- AlSiTe (R-3m): HSE06 + SOC S (undoped, 900 K) 135 μV K⁻¹
- Tl2CdSnTe4 (I-42m): r2SCAN + SOC (remark: The undoped crystal's own electrons and holes change the coefficient by 10 μV/K or more up to 10¹⁸ per cm³ at 600 K and up to 10¹⁹ at 900 K, and the second set's often at heavier doping and lower temperature too. Those values, of which some even have their sign reversed, hang on the gap, and on giving electrons and holes the same relaxation time. r2SCAN usually makes a gap too narrow. HSE06 gives these bands a gap of 0.68 eV) thermopower S (undoped, a direction, 300 K) -146 μV K⁻¹, thermopower S (undoped, a direction, 600 K) -86 μV K⁻¹, thermopower S (undoped, a direction, 900 K) -74 μV K⁻¹, thermopower S (undoped, c direction, 300 K) -801 μV K⁻¹, thermopower S (undoped, c direction, 600 K) -442 μV K⁻¹, thermopower S (undoped, c direction, 900 K) -296 μV K⁻¹